Relaxed structures from a DFT study of Si at the Σ19 (331)[1-10] symmetric tilt grain boundary in fcc Cu

They can include metastable forms and reference structures, such as a clean host or a free molecule. Learned potentials proposed many of the starting structures, and made any amorphous part.

A periodic cell (Cu223Si), relaxed in r2SCAN with the first 40 atoms held:
224
Lattice="10.1135 0 0 5.0567 11.0209 0 0 0 23.4153" pbc="T T T"
Cu 6.321 10.588 0.041
Cu 8.849 10.588 0.041
Cu 11.377 10.588 0.041
Cu 13.906 10.588 0.041
Cu 3.793 7.366 0.924
Cu 6.321 7.366 0.924
Cu 8.849 7.366 0.924
Cu 11.377 7.366 0.924
Cu 2.528 1.456 1.102
Cu 5.057 1.456 1.102
Cu 7.585 1.456 1.102
Cu 10.113 1.456 1.102
Cu 3.793 3.481 1.735
Cu 6.321 3.481 1.735
Cu 8.849 3.481 1.735
Cu 11.377 3.481 1.735
Cu 5.057 9.271 1.764
Cu 7.585 9.271 1.764
Cu 10.113 9.271 1.764
Cu 12.641 9.271 1.764
Cu 2.528 3.761 21.651
Cu 5.057 3.761 21.651
Cu 7.585 3.761 21.651
Cu 10.113 3.761 21.651
Cu 6.321 8.992 21.681
Cu 8.849 8.992 21.681
Cu 11.377 8.992 21.681
Cu 13.906 8.992 21.681
Cu 5.057 6.966 22.313
Cu 7.585 6.966 22.313
Cu 10.113 6.966 22.313
Cu 12.641 6.966 22.313
Cu 1.264 1.856 22.492
Cu 3.793 1.856 22.492
Cu 6.321 1.856 22.492
Cu 8.849 1.856 22.492
Cu 3.793 5.078 23.374
Cu 6.321 5.078 23.374
Cu 8.849 5.078 23.374
Cu 11.377 5.078 23.374
Cu 5.056 5.63 2.312
Cu 7.584 5.63 2.313
Cu 10.112 5.63 2.31
Cu 12.641 5.629 2.31
Cu 1.262 0.129 2.718
Cu 3.791 0.13 2.718
Cu 6.319 0.13 2.718
Cu 8.848 0.129 2.717
Cu 3.791 7.699 3.339
Cu 6.319 7.7 3.339
Cu 8.847 7.7 3.339
Cu 11.376 7.7 3.339
Cu 2.526 2.154 3.483
Cu 5.055 2.156 3.485
Cu 7.584 2.156 3.485
Cu 10.112 2.154 3.484
Cu 3.791 4.247 4.115
Cu 6.32 4.246 4.118
Cu 8.848 4.246 4.116
Cu 11.376 4.246 4.115
Cu 5.053 9.693 4.286
Cu 7.584 9.693 4.285
Cu 10.111 9.693 4.285
Cu 12.639 9.693 4.286
Cu 5.055 6.261 4.921
Cu 7.583 6.261 4.92
Cu 10.112 6.261 4.918
Cu 12.64 6.26 4.918
Cu 1.263 0.685 5.149
Cu 3.791 0.688 5.147
Cu 6.319 0.69 5.148
Cu 8.848 0.689 5.147
Cu 10.112 2.753 5.85
Cu 2.526 2.753 5.85
Cu 5.054 2.753 5.855
Cu 7.583 2.753 5.854
Cu 6.318 8.265 5.855
Cu 8.848 8.263 5.856
Cu 11.375 8.263 5.855
Cu 13.902 8.264 5.857
Cu 3.79 4.817 6.559
Cu 6.318 4.817 6.563
Cu 8.847 4.817 6.558
Cu 11.375 4.816 6.557
Cu 5.051 10.262 6.796
Cu 7.586 10.262 6.795
Cu 10.112 10.264 6.793
Cu 12.638 10.264 6.794
Cu 5.056 6.838 7.426
Cu 7.582 6.838 7.425
Cu 10.111 6.835 7.428
Cu 12.64 6.836 7.429
Cu 1.261 1.261 7.584
Cu 3.789 1.261 7.589
Cu 6.318 1.26 7.59
Cu 8.847 1.262 7.589
Cu 2.527 3.35 8.219
Cu 5.055 3.352 8.223
Cu 7.581 3.352 8.223
Cu 10.108 3.35 8.219
Cu 6.32 8.823 8.375
Cu 8.855 8.814 8.381
Cu 11.376 8.816 8.376
Cu 13.897 8.815 8.382
Cu 3.798 5.381 8.983
Cu 6.319 5.383 8.99
Cu 8.838 5.381 8.982
Cu 11.375 5.374 8.968
Cu 5.056 10.901 9.392
Cu 7.58 10.901 9.391
Cu 10.106 10.904 9.387
Cu 12.643 10.904 9.387
Cu 1.26 2.026 9.964
Cu 3.788 2.03 9.971
Cu 6.317 2.025 9.969
Cu 8.846 2.03 9.973
Cu 10.122 7.239 9.994
Cu 12.626 7.239 9.995
Cu 5.05 7.253 9.963
Cu 7.583 7.253 9.962
Cu 2.53 4.057 10.601
Cu 5.057 4.053 10.601
Cu 7.578 4.053 10.601
Cu 10.105 4.056 10.6
Cu 6.314 9.17 10.784
Cu 8.84 9.174 10.782
Cu 11.371 9.203 10.771
Cu 13.902 9.174 10.783
Cu 1.268 0.438 11.749
Cu 3.77 5.922 11.695
Cu 6.315 5.926 11.68
Cu 8.859 5.921 11.694
Si 11.37 5.861 11.657
Cu 3.796 0.438 11.75
Cu 6.324 0.443 11.754
Cu 8.852 0.438 11.752
Cu 3.809 3.609 12.624
Cu 6.323 3.626 12.627
Cu 8.837 3.61 12.624
Cu 11.38 3.624 12.618
Cu 5.058 9.567 12.812
Cu 7.583 9.567 12.811
Cu 10.113 9.568 12.809
Cu 12.64 9.566 12.81
Cu 6.321 7.534 13.442
Cu 8.833 7.543 13.45
Cu 11.378 7.489 13.352
Cu 2.53 1.732 13.486
Cu 5.062 1.726 13.491
Cu 7.583 1.726 13.491
Cu 10.116 1.732 13.487
Cu 3.81 7.542 13.451
Cu 2.538 5.371 14.018
Cu 5.061 5.374 14.021
Cu 7.581 5.374 14.02
Cu 10.105 5.371 14.014
Cu 6.322 10.878 14.437
Cu 8.85 10.874 14.437
Cu 11.378 10.87 14.438
Cu 13.907 10.874 14.437
Cu 3.793 3.309 15.047
Cu 8.851 3.309 15.046
Cu 11.378 3.307 15.046
Cu 6.322 3.309 15.05
Cu 10.125 8.837 15.176
Cu 12.635 8.838 15.177
Cu 5.06 8.857 15.199
Cu 7.586 8.856 15.197
Cu 3.794 6.762 15.822
Cu 6.321 6.766 15.825
Cu 8.849 6.761 15.821
Cu 11.379 6.76 15.806
Cu 2.529 1.314 16.002
Cu 5.056 1.314 15.999
Cu 7.586 1.313 15.999
Cu 10.113 1.314 16.002
Cu 2.528 4.753 16.62
Cu 5.058 4.752 16.627
Cu 7.585 4.752 16.625
Cu 10.115 4.754 16.619
Cu 6.322 10.319 16.864
Cu 8.853 10.314 16.857
Cu 11.378 10.316 16.857
Cu 13.903 10.314 16.858
Cu 6.32 2.748 17.564
Cu 1.264 2.751 17.562
Cu 3.792 2.751 17.562
Cu 8.849 2.75 17.561
Cu 5.055 8.255 17.564
Cu 7.586 8.255 17.563
Cu 10.115 8.254 17.554
Cu 12.64 8.254 17.555
Cu 3.791 6.196 18.268
Cu 6.32 6.195 18.269
Cu 8.849 6.196 18.267
Cu 11.377 6.196 18.263
Cu 2.529 0.745 18.5
Cu 5.056 0.745 18.5
Cu 7.585 0.745 18.499
Cu 10.111 0.744 18.5
Cu 2.528 4.182 19.13
Cu 5.057 4.18 19.132
Cu 7.585 4.181 19.132
Cu 10.113 4.183 19.129
Cu 6.32 9.752 19.301
Cu 8.849 9.751 19.3
Cu 11.377 9.751 19.298
Cu 13.905 9.751 19.3
Cu 5.055 7.663 19.932
Cu 7.583 7.663 19.932
Cu 10.112 7.663 19.928
Cu 12.64 7.664 19.929
Cu 1.264 2.188 20.076
Cu 3.791 2.19 20.077
Cu 6.321 2.188 20.077
Cu 8.85 2.189 20.077
Cu 3.791 5.639 20.698
Cu 6.32 5.639 20.699
Cu 8.849 5.639 20.698
Cu 11.377 5.639 20.697
Cu 2.529 0.119 21.103
Cu 5.058 0.119 21.101
Cu 7.585 0.119 21.101
Cu 10.113 0.119 21.103

A periodic cell (Cu223Si), relaxed in r2SCAN with the first 40 atoms held:
224
Lattice="10.1135 0 0 5.0567 11.0209 0 0 0 23.4153" pbc="T T T"
Cu 6.321 10.588 0.041
Cu 8.849 10.588 0.041
Cu 11.377 10.588 0.041
Cu 13.906 10.588 0.041
Cu 3.793 7.366 0.924
Cu 6.321 7.366 0.924
Cu 8.849 7.366 0.924
Cu 11.377 7.366 0.924
Cu 2.528 1.456 1.102
Cu 5.057 1.456 1.102
Cu 7.585 1.456 1.102
Cu 10.113 1.456 1.102
Cu 3.793 3.481 1.735
Cu 6.321 3.481 1.735
Cu 8.849 3.481 1.735
Cu 11.377 3.481 1.735
Cu 5.057 9.271 1.764
Cu 7.585 9.271 1.764
Cu 10.113 9.271 1.764
Cu 12.641 9.271 1.764
Cu 2.528 3.761 21.651
Cu 5.057 3.761 21.651
Cu 7.585 3.761 21.651
Cu 10.113 3.761 21.651
Cu 6.321 8.992 21.681
Cu 8.849 8.992 21.681
Cu 11.377 8.992 21.681
Cu 13.906 8.992 21.681
Cu 5.057 6.966 22.313
Cu 7.585 6.966 22.313
Cu 10.113 6.966 22.313
Cu 12.641 6.966 22.313
Cu 1.264 1.856 22.492
Cu 3.793 1.856 22.492
Cu 6.321 1.856 22.492
Cu 8.849 1.856 22.492
Cu 3.793 5.078 23.374
Cu 6.321 5.078 23.374
Cu 8.849 5.078 23.374
Cu 11.377 5.078 23.374
Cu 5.055 5.629 2.312
Cu 7.584 5.63 2.313
Cu 10.113 5.629 2.311
Cu 12.64 5.628 2.311
Cu 1.262 0.128 2.718
Cu 3.791 0.129 2.717
Cu 6.319 0.13 2.718
Cu 8.848 0.129 2.717
Cu 3.789 7.699 3.339
Cu 6.317 7.701 3.338
Cu 8.846 7.699 3.338
Cu 11.375 7.701 3.337
Cu 2.525 2.152 3.486
Cu 5.054 2.153 3.486
Cu 7.583 2.154 3.486
Cu 10.113 2.152 3.486
Cu 3.79 4.241 4.112
Cu 6.319 4.242 4.119
Cu 8.848 4.242 4.111
Cu 11.375 4.241 4.123
Cu 5.052 9.692 4.284
Cu 7.585 9.691 4.284
Cu 10.111 9.693 4.282
Cu 12.639 9.693 4.283
Cu 5.056 6.259 4.916
Cu 7.581 6.26 4.916
Cu 10.112 6.257 4.915
Cu 12.638 6.256 4.915
Cu 1.263 0.683 5.149
Cu 3.79 0.687 5.149
Cu 6.319 0.685 5.149
Cu 8.848 0.688 5.149
Cu 2.525 2.744 5.858
Cu 5.056 2.741 5.858
Cu 7.58 2.741 5.858
Cu 10.111 2.744 5.858
Cu 6.318 8.266 5.851
Cu 8.85 8.26 5.855
Cu 11.375 8.265 5.852
Cu 13.9 8.26 5.855
Cu 3.805 4.805 6.541
Cu 8.83 4.804 6.54
Cu 6.317 4.808 6.56
Cu 11.375 4.81 6.568
Cu 5.054 10.264 6.791
Cu 7.583 10.263 6.791
Cu 10.108 10.266 6.79
Cu 12.642 10.267 6.79
Cu 5.056 6.834 7.416
Cu 7.581 6.834 7.415
Cu 10.117 6.826 7.419
Cu 12.635 6.827 7.42
Cu 6.318 1.246 7.604
Cu 1.261 1.25 7.604
Cu 3.785 1.254 7.606
Cu 8.85 1.254 7.606
Cu 2.519 3.347 8.227
Cu 5.054 3.335 8.226
Cu 7.581 3.335 8.226
Cu 10.115 3.345 8.227
Cu 6.32 8.829 8.37
Cu 8.849 8.821 8.371
Cu 11.376 8.847 8.372
Cu 13.904 8.822 8.372
Cu 3.793 5.367 8.967
Cu 6.318 5.367 8.975
Cu 8.844 5.367 8.966
Si 11.375 5.374 8.967
Cu 5.053 10.887 9.411
Cu 7.584 10.887 9.411
Cu 10.109 10.89 9.413
Cu 12.641 10.89 9.414
Cu 5.053 7.242 9.93
Cu 7.582 7.242 9.93
Cu 10.12 7.222 9.931
Cu 12.629 7.221 9.931
Cu 1.26 2.011 10.003
Cu 3.784 2.029 9.99
Cu 6.316 2.019 9.989
Cu 8.849 2.03 9.992
Cu 2.514 4.085 10.59
Cu 5.052 4.056 10.598
Cu 7.583 4.056 10.598
Cu 10.122 4.085 10.589
Cu 6.316 9.136 10.79
Cu 8.85 9.127 10.791
Cu 11.371 9.133 10.795
Cu 13.894 9.126 10.792
Cu 3.797 0.409 11.746
Cu 8.854 0.408 11.748
Cu 3.803 5.945 11.685
Cu 6.315 5.94 11.661
Cu 8.828 5.944 11.683
Cu 11.372 5.951 11.711
Cu 1.269 0.404 11.76
Cu 6.325 0.412 11.752
Cu 3.787 3.646 12.616
Cu 6.324 3.647 12.623
Cu 8.861 3.643 12.613
Cu 11.38 3.64 12.626
Cu 5.056 9.546 12.813
Cu 7.587 9.546 12.813
Cu 10.113 9.552 12.816
Cu 12.642 9.552 12.816
Cu 6.323 7.524 13.446
Cu 2.532 1.739 13.466
Cu 5.058 1.743 13.464
Cu 7.589 1.743 13.463
Cu 10.116 1.738 13.466
Cu 3.791 7.532 13.458
Cu 8.854 7.531 13.456
Cu 11.379 7.54 13.468
Cu 2.529 5.379 14.021
Cu 5.058 5.378 14.023
Cu 7.586 5.377 14.022
Cu 10.115 5.379 14.02
Cu 6.323 10.882 14.423
Cu 8.85 10.883 14.424
Cu 11.379 10.886 14.424
Cu 13.909 10.883 14.424
Cu 3.794 3.313 15.039
Cu 6.323 3.311 15.041
Cu 8.852 3.313 15.038
Cu 11.38 3.309 15.044
Cu 5.061 8.858 15.197
Cu 7.587 8.858 15.196
Cu 10.115 8.864 15.202
Cu 12.646 8.864 15.202
Cu 3.794 6.767 15.829
Cu 6.323 6.767 15.827
Cu 8.851 6.767 15.828
Cu 11.38 6.768 15.832
Cu 2.53 1.32 15.989
Cu 5.057 1.32 15.989
Cu 7.587 1.32 15.988
Cu 10.115 1.32 15.99
Cu 2.53 4.752 16.624
Cu 5.059 4.751 16.625
Cu 7.587 4.751 16.624
Cu 10.115 4.752 16.624
Cu 6.322 10.326 16.857
Cu 8.85 10.327 16.857
Cu 11.379 10.328 16.858
Cu 13.909 10.326 16.857
Cu 1.265 2.75 17.561
Cu 6.322 2.749 17.559
Cu 3.793 2.75 17.558
Cu 8.85 2.75 17.559
Cu 5.058 8.263 17.564
Cu 7.587 8.262 17.564
Cu 10.115 8.262 17.566
Cu 12.643 8.263 17.566
Cu 3.793 6.198 18.268
Cu 6.322 6.198 18.268
Cu 8.849 6.197 18.269
Cu 11.378 6.198 18.27
Cu 2.528 0.749 18.498
Cu 5.056 0.749 18.497
Cu 7.586 0.748 18.497
Cu 10.114 0.748 18.498
Cu 2.529 4.182 19.13
Cu 5.057 4.181 19.131
Cu 7.585 4.181 19.131
Cu 10.114 4.181 19.13
Cu 6.321 9.755 19.301
Cu 8.85 9.756 19.302
Cu 11.378 9.756 19.301
Cu 13.906 9.756 19.301
Cu 5.056 7.665 19.931
Cu 7.584 7.665 19.932
Cu 10.112 7.665 19.932
Cu 12.641 7.665 19.932
Cu 1.264 2.19 20.077
Cu 3.792 2.19 20.076
Cu 6.32 2.188 20.076
Cu 8.849 2.189 20.077
Cu 3.792 5.639 20.698
Cu 6.32 5.64 20.698
Cu 8.849 5.639 20.698
Cu 11.377 5.639 20.698
Cu 2.528 0.12 21.103
Cu 5.057 0.12 21.102
Cu 7.585 0.12 21.103
Cu 10.114 0.12 21.104

A periodic cell (Cu224Si), relaxed in r2SCAN with the first 40 atoms held:
225
Lattice="10.1135 0 0 5.0567 11.0209 0 0 0 23.4153" pbc="T T T"
Cu 6.321 10.588 0.041
Cu 8.849 10.588 0.041
Cu 11.377 10.588 0.041
Cu 13.906 10.588 0.041
Cu 3.793 7.366 0.924
Cu 6.321 7.366 0.924
Cu 8.849 7.366 0.924
Cu 11.377 7.366 0.924
Cu 2.528 1.456 1.102
Cu 5.057 1.456 1.102
Cu 7.585 1.456 1.102
Cu 10.113 1.456 1.102
Cu 3.793 3.481 1.735
Cu 6.321 3.481 1.735
Cu 8.849 3.481 1.735
Cu 11.377 3.481 1.735
Cu 5.057 9.271 1.764
Cu 7.585 9.271 1.764
Cu 10.113 9.271 1.764
Cu 12.641 9.271 1.764
Cu 2.528 3.761 21.651
Cu 5.057 3.761 21.651
Cu 7.585 3.761 21.651
Cu 10.113 3.761 21.651
Cu 6.321 8.992 21.681
Cu 8.849 8.992 21.681
Cu 11.377 8.992 21.681
Cu 13.906 8.992 21.681
Cu 5.057 6.966 22.313
Cu 7.585 6.966 22.313
Cu 10.113 6.966 22.313
Cu 12.641 6.966 22.313
Cu 1.264 1.856 22.492
Cu 3.793 1.856 22.492
Cu 6.321 1.856 22.492
Cu 8.849 1.856 22.492
Cu 3.793 5.078 23.374
Cu 6.321 5.078 23.374
Cu 8.849 5.078 23.374
Cu 11.377 5.078 23.374
Cu 5.056 5.625 2.303
Cu 7.583 5.627 2.304
Cu 10.112 5.627 2.299
Cu 12.642 5.625 2.301
Cu 1.264 0.121 2.699
Cu 3.791 0.126 2.713
Cu 6.319 0.126 2.714
Cu 8.847 0.121 2.7
Cu 3.79 7.691 3.328
Cu 6.319 7.691 3.328
Cu 8.847 7.695 3.33
Cu 11.374 7.694 3.329
Cu 2.527 2.146 3.47
Cu 5.055 2.147 3.484
Cu 7.583 2.146 3.471
Cu 10.112 2.145 3.465
Cu 3.792 4.233 4.106
Cu 6.317 4.234 4.107
Cu 8.846 4.235 4.094
Cu 11.377 4.235 4.094
Cu 5.054 9.679 4.265
Cu 7.583 9.68 4.271
Cu 10.111 9.687 4.277
Cu 12.639 9.681 4.272
Cu 5.055 6.246 4.9
Cu 7.582 6.246 4.896
Cu 10.111 6.244 4.891
Cu 12.641 6.246 4.896
Cu 1.262 0.667 5.107
Cu 3.788 0.676 5.141
Cu 6.321 0.676 5.143
Cu 8.847 0.668 5.109
Cu 2.528 2.737 5.824
Cu 7.58 2.737 5.826
Cu 10.111 2.74 5.814
Cu 3.793 8.245 5.832
Cu 6.315 8.244 5.832
Cu 8.848 8.245 5.835
Cu 11.374 8.246 5.834
Cu 5.055 2.73 5.857
Cu 3.795 4.798 6.54
Cu 6.313 4.797 6.541
Cu 8.842 4.797 6.52
Cu 11.379 4.797 6.52
Cu 5.053 10.235 6.761
Cu 7.585 10.236 6.769
Cu 10.11 10.249 6.783
Cu 12.636 10.236 6.769
Cu 5.054 6.805 7.403
Cu 7.572 6.812 7.387
Cu 10.112 6.806 7.383
Cu 12.65 6.813 7.388
Cu 1.261 1.23 7.5
Cu 8.845 1.232 7.504
Cu 3.785 1.232 7.59
Cu 6.322 1.232 7.591
Cu 2.546 3.339 8.181
Cu 5.054 3.324 8.22
Cu 7.564 3.338 8.182
Cu 10.111 3.34 8.173
Cu 8.852 8.788 8.35
Cu 6.317 8.798 8.351
Cu 11.371 8.789 8.35
Cu 13.905 8.799 8.351
Cu 8.825 5.357 8.925
Cu 11.397 5.357 8.926
Cu 3.791 5.336 8.978
Cu 6.315 5.336 8.977
Cu 5.053 10.828 9.348
Cu 7.599 10.819 9.364
Cu 10.11 10.845 9.394
Cu 12.622 10.823 9.367
Cu 1.345 1.955 9.793
Cu 8.765 1.958 9.801
Cu 5.052 7.213 9.9
Cu 7.577 7.219 9.89
Cu 10.109 7.2 9.899
Cu 12.64 7.221 9.892
Cu 3.808 1.987 9.964
Cu 6.298 1.988 9.966
Cu 2.509 4.024 10.615
Cu 5.051 4.023 10.617
Cu 7.594 4.028 10.613
Cu 10.109 4.194 10.564
Cu 6.314 9.072 10.796
Cu 8.844 9.092 10.788
Cu 11.368 9.094 10.787
Cu 13.901 9.076 10.795
Si 10.122 2.199 11.603
Cu 1.331 0.323 11.712
Cu 8.788 0.327 11.722
Cu 3.816 0.38 11.743
Cu 6.304 0.382 11.744
Cu 3.787 5.952 11.653
Cu 6.312 5.953 11.653
Cu 8.82 6.021 11.675
Cu 11.392 6.023 11.675
Cu 3.797 3.716 12.666
Cu 6.319 3.715 12.664
Cu 8.838 3.805 12.741
Cu 11.391 3.81 12.746
Cu 5.056 9.533 12.821
Cu 7.594 9.519 12.819
Cu 10.112 9.521 12.817
Cu 12.63 9.519 12.819
Cu 2.514 1.773 13.445
Cu 5.057 1.772 13.438
Cu 7.599 1.774 13.448
Cu 3.793 7.526 13.465
Cu 6.32 7.526 13.464
Cu 8.85 7.53 13.506
Cu 11.374 7.529 13.508
Cu 10.113 1.771 13.76
Cu 2.544 5.425 14.1
Cu 5.056 5.412 14.069
Cu 7.569 5.422 14.096
Cu 10.112 5.444 14.148
Cu 6.332 10.861 14.443
Cu 8.847 10.906 14.399
Cu 11.379 10.906 14.398
Cu 13.894 10.861 14.442
Cu 3.789 3.321 15.058
Cu 6.322 3.321 15.057
Cu 8.834 3.357 15.138
Cu 11.393 3.357 15.14
Cu 5.057 8.861 15.212
Cu 7.589 8.868 15.214
Cu 10.113 8.889 15.212
Cu 12.638 8.867 15.215
Cu 3.796 6.795 15.865
Cu 6.318 6.794 15.863
Cu 8.845 6.8 15.888
Cu 11.38 6.8 15.89
Cu 2.518 1.327 15.984
Cu 5.056 1.329 15.976
Cu 7.593 1.328 15.983
Cu 10.113 1.291 16.096
Cu 5.056 4.763 16.638
Cu 2.541 4.779 16.674
Cu 7.572 4.779 16.672
Cu 10.113 4.783 16.694
Cu 6.325 10.319 16.877
Cu 8.847 10.345 16.852
Cu 11.378 10.345 16.851
Cu 13.9 10.318 16.878
Cu 1.267 2.755 17.599
Cu 3.79 2.75 17.562
Cu 6.321 2.751 17.561
Cu 8.844 2.757 17.598
Cu 5.056 8.273 17.586
Cu 7.586 8.28 17.588
Cu 10.112 8.287 17.584
Cu 12.638 8.279 17.589
Cu 3.797 6.213 18.293
Cu 6.314 6.212 18.292
Cu 8.846 6.218 18.306
Cu 11.38 6.217 18.307
Cu 10.112 0.739 18.541
Cu 2.526 0.751 18.5
Cu 5.056 0.754 18.495
Cu 7.586 0.752 18.5
Cu 2.533 4.187 19.148
Cu 5.056 4.182 19.134
Cu 7.579 4.188 19.146
Cu 10.113 4.19 19.156
Cu 6.321 9.758 19.316
Cu 8.849 9.766 19.306
Cu 11.376 9.767 19.306
Cu 13.902 9.758 19.316
Cu 5.055 7.67 19.947
Cu 7.583 7.672 19.946
Cu 10.112 7.676 19.946
Cu 12.642 7.671 19.946
Cu 1.266 2.191 20.088
Cu 3.794 2.188 20.078
Cu 6.32 2.188 20.078
Cu 8.846 2.192 20.088
Cu 3.794 5.64 20.708
Cu 6.319 5.64 20.707
Cu 8.848 5.642 20.713
Cu 11.378 5.642 20.713
Cu 2.527 0.121 21.105
Cu 5.056 0.121 21.11
Cu 7.585 0.121 21.107
Cu 10.113 0.119 21.118

A slab (Cu223Si), relaxed in r2SCAN with the first 40 atoms held:
224
Lattice="10.1135 0 0 5.0567 11.0209 0 0 0 35.09" pbc="T T F"
Cu 2.552 3.727 16.193
Cu 5.08 3.727 16.193
Cu 7.609 3.727 16.193
Cu 10.136 3.727 16.193
Cu 6.344 9.017 16.222
Cu 8.873 9.017 16.222
Cu 11.401 9.017 16.222
Cu 13.929 9.017 16.222
Cu 5.08 7.002 16.866
Cu 7.609 7.002 16.866
Cu 10.136 7.002 16.866
Cu 12.665 7.002 16.866
Cu 1.288 1.802 16.977
Cu 3.816 1.802 16.977
Cu 6.344 1.802 16.977
Cu 8.873 1.802 16.977
Cu 3.816 5.092 17.889
Cu 6.344 5.092 17.889
Cu 8.873 5.092 17.889
Cu 11.401 5.092 17.889
Cu 6.344 10.6 18.014
Cu 8.873 10.6 18.014
Cu 11.401 10.6 18.014
Cu 13.929 10.6 18.014
Cu 3.816 7.354 18.901
Cu 6.344 7.354 18.901
Cu 8.873 7.354 18.901
Cu 11.401 7.354 18.901
Cu 2.552 1.525 19.023
Cu 5.08 1.525 19.023
Cu 7.609 1.525 19.023
Cu 10.136 1.525 19.023
Cu 3.816 3.534 19.698
Cu 6.344 3.534 19.698
Cu 8.873 3.534 19.698
Cu 11.401 3.534 19.698
Cu 5.08 9.261 19.727
Cu 7.609 9.261 19.727
Cu 10.136 9.261 19.727
Cu 12.665 9.261 19.727
Cu 1.292 0.406 6.469
Cu 3.82 0.406 6.469
Cu 6.349 0.406 6.469
Cu 8.877 0.406 6.47
Cu 5.085 5.934 6.473
Cu 7.613 5.934 6.473
Cu 10.142 5.934 6.473
Cu 12.67 5.934 6.473
Cu 3.821 3.913 7.163
Cu 6.349 3.913 7.164
Cu 8.878 3.913 7.164
Cu 11.406 3.914 7.164
Cu 5.084 9.422 7.18
Cu 7.613 9.422 7.179
Cu 10.141 9.421 7.178
Cu 12.67 9.421 7.179
Cu 2.555 1.915 7.945
Cu 5.083 1.915 7.945
Cu 7.612 1.915 7.945
Cu 10.141 1.915 7.945
Cu 3.819 7.436 7.966
Cu 6.348 7.436 7.966
Cu 8.876 7.436 7.966
Cu 11.404 7.435 7.966
Cu 2.554 5.365 8.825
Cu 5.083 5.365 8.824
Cu 7.611 5.365 8.824
Cu 10.139 5.365 8.824
Cu 6.347 10.882 8.837
Cu 8.875 10.882 8.837
Cu 11.403 10.882 8.836
Cu 13.932 10.882 8.837
Cu 3.818 3.309 9.615
Cu 6.346 3.308 9.616
Cu 8.875 3.309 9.615
Cu 11.403 3.309 9.616
Cu 5.082 8.852 9.645
Cu 7.61 8.852 9.645
Cu 10.139 8.852 9.644
Cu 12.667 8.852 9.644
Cu 3.818 6.822 10.443
Cu 6.346 6.822 10.442
Cu 8.874 6.822 10.443
Cu 11.403 6.822 10.444
Cu 2.554 1.295 10.456
Cu 5.082 1.295 10.456
Cu 7.611 1.295 10.456
Cu 10.139 1.295 10.456
Cu 2.554 4.757 11.241
Cu 5.082 4.756 11.24
Cu 7.61 4.756 11.24
Cu 10.139 4.756 11.241
Cu 6.347 10.309 11.305
Cu 8.875 10.309 11.304
Cu 11.403 10.309 11.304
Cu 13.932 10.309 11.303
Cu 1.289 2.72 12.088
Cu 3.818 2.721 12.087
Cu 6.346 2.72 12.087
Cu 8.874 2.72 12.087
Cu 5.083 8.291 12.099
Cu 7.61 8.291 12.099
Cu 10.139 8.291 12.098
Cu 12.667 8.291 12.098
Cu 3.818 6.218 12.857
Cu 6.346 6.218 12.856
Cu 8.874 6.218 12.857
Cu 11.402 6.218 12.857
Cu 2.554 0.716 12.971
Cu 5.082 0.716 12.972
Cu 7.61 0.716 12.972
Cu 10.138 0.716 12.971
Cu 2.554 4.171 13.688
Cu 5.082 4.171 13.687
Cu 7.61 4.171 13.687
Cu 10.139 4.17 13.688
Cu 6.346 9.751 13.808
Cu 8.874 9.751 13.807
Cu 11.403 9.751 13.807
Cu 13.931 9.751 13.807
Cu 5.084 7.678 14.486
Cu 7.612 7.679 14.486
Cu 10.14 7.679 14.486
Cu 12.669 7.679 14.485
Cu 1.291 2.159 14.575
Cu 3.82 2.16 14.575
Cu 6.348 2.159 14.575
Cu 8.876 2.159 14.575
Cu 3.819 5.635 15.271
Cu 6.347 5.635 15.27
Cu 8.875 5.635 15.27
Cu 11.403 5.635 15.271
Cu 2.553 0.103 15.59
Cu 5.082 0.102 15.591
Cu 7.61 0.102 15.591
Cu 10.138 0.103 15.59
Cu 5.08 5.65 20.299
Cu 10.137 5.648 20.296
Cu 12.665 5.647 20.297
Cu 7.609 5.65 20.298
Cu 1.289 0.156 20.626
Cu 3.817 0.157 20.625
Cu 6.345 0.158 20.622
Cu 8.875 0.157 20.626
Cu 3.812 7.696 21.322
Cu 6.343 7.697 21.323
Cu 8.874 7.697 21.321
Cu 11.4 7.691 21.312
Cu 2.55 2.191 21.418
Cu 5.079 2.192 21.418
Cu 7.609 2.193 21.417
Cu 10.138 2.191 21.418
Cu 3.814 4.269 22.094
Cu 6.343 4.273 22.095
Cu 8.871 4.271 22.093
Cu 11.399 4.267 22.093
Cu 5.079 9.709 22.219
Cu 7.608 9.709 22.218
Cu 10.136 9.712 22.213
Cu 12.664 9.712 22.213
Cu 5.078 6.26 22.924
Cu 7.608 6.261 22.924
Cu 10.134 6.256 22.921
Cu 12.664 6.256 22.921
Cu 1.286 0.731 23.048
Cu 3.813 0.735 23.045
Cu 6.344 0.735 23.04
Cu 8.873 0.734 23.044
Cu 2.553 2.798 23.808
Cu 5.08 2.805 23.805
Cu 7.609 2.806 23.805
Cu 10.135 2.798 23.808
Cu 3.811 8.263 23.817
Cu 6.344 8.262 23.823
Cu 8.877 8.263 23.818
Cu 11.4 8.256 23.793
Cu 3.816 4.829 24.587
Cu 6.343 4.833 24.592
Cu 8.871 4.829 24.587
Cu 11.4 4.827 24.578
Cu 5.079 10.3 24.673
Cu 7.606 10.3 24.673
Cu 10.132 10.305 24.661
Cu 12.668 10.304 24.661
Cu 5.079 6.829 25.441
Cu 7.609 6.83 25.441
Cu 10.136 6.824 25.435
Cu 12.666 6.824 25.434
Cu 1.287 1.318 25.47
Cu 3.82 1.317 25.472
Cu 6.344 1.328 25.456
Cu 8.868 1.317 25.471
Cu 2.55 3.381 26.227
Cu 5.078 3.383 26.23
Cu 7.609 3.383 26.229
Cu 10.137 3.382 26.226
Cu 11.4 8.849 26.22
Cu 6.343 8.859 26.278
Cu 8.869 8.859 26.272
Cu 13.931 8.857 26.272
Cu 3.816 5.434 27.102
Cu 6.344 5.436 27.104
Cu 8.872 5.434 27.102
Cu 11.4 5.42 27.087
Cu 5.07 10.923 27.165
Cu 7.619 10.923 27.165
Cu 10.159 10.93 27.168
Cu 12.642 10.929 27.167
Cu 1.287 1.919 27.898
Cu 3.815 1.927 27.894
Cu 8.873 1.927 27.892
Cu 6.344 1.952 27.89
Cu 5.073 7.412 27.924
Cu 7.616 7.412 27.923
Cu 10.151 7.394 27.925
Cu 12.652 7.393 27.927
Cu 2.551 3.938 28.589
Cu 5.076 3.948 28.596
Cu 7.612 3.947 28.595
Cu 10.137 3.938 28.588
Cu 6.346 9.413 28.628
Si 11.403 9.364 28.584
Cu 8.942 9.414 28.661
Cu 13.863 9.412 28.66
